First-principles data

Ba4NiRe2O12 (R-3m) / r2SCAN+U / first-neighbor distance r(Re–O): 1.82 Å / first-neighbor distance r(Ni–O): 2.11 Å / first-neighbor distance r(Ba–O): 2.81 Å
K2Se4TiU (P2/m, No. 10) / r2SCAN+rVV10 / first-neighbor distance r(Ti–Se): 2.74 Å / first-neighbor distance r(U–Se): 2.84 Å / first-neighbor distance r(K–Se): 3.18 Å
ReSiTi (P-62m, No. 189) / r²SCAN / first-neighbor distance r(Re–Si): 2.40 Å / first-neighbor distance r(Ti–Si): 2.62 Å
LaNiRhGaP (P4/nmm) / r²SCAN / first-neighbor distance r(Ni–P): 2.22 Å / first-neighbor distance r(Rh–P): 2.46 Å / first-neighbor distance r(Ni–Ga): 2.49 Å / first-neighbor distance r(La–Ni): 3.08 Å